Simulation summary

Crystal; Symmetry; System; Functional; Remark; Result; measured
ordered AlP0.8Sb0.2; R3m; (0001) in-plane biaxial strain of -0.5%; PET-OMAD-S (machine-learned potential); -; cell volume per atom 22 Å3/atom; -
LaFe2In2B; P4/mmm; -; GGA-PBEsol; -; cell volume per atom 17 Å3/atom; -
AgPtSb; F-43m; on the lattice of CuPtSb; rSCAN; -; "N(E) within ~0.2 eV of EF 0.394 states/eV per atom; Fermi-surface average of vF 10.36 10⁵ m/s"; -
Sn3Si4C3; Cm; -; r²SCAN; -; cell volume per atom 16 Å3/atom; -
Sr3LaO4; C2/m; -; GGA-PBEsol; -; bulk modulus B 103 GPa; -
Fe2Ni2In; R-3m; -; SevenNet-0 (machine-learned potential); -; lowest zone-center optical phonon frequency (negative if imaginary) 119.0 1/cm; -
CaO; P6_3/mmc; -; WC; -; calculated band gap 3.1 eV; CaO (rock-salt, Fm-3m): band gap 7.09 eV
Pb2SrS3; P-3m1; -; TASK; -; electron effective mass 0.33 m_0; -
LaBiRuAlO6; R3; -; TM; -; cell volume per atom 12 Å3/atom; -
Y6Al2N; Fm-3m; -; GGA-PBEsol; doubtful: the average over energy may be far from the value at the Fermi level itself, and can even change the other way; N(E) within ~0.2 eV of EF 0.685 states/eV per atom; -
NiAu2Zn; Fm-3m; -; r²SCAN; -; ΔHf -0.1 eV per atom; -
Y3Pd2Zn; P4/mmm; -; r²SCAN; -; ΔHf -0.7 eV per atom; -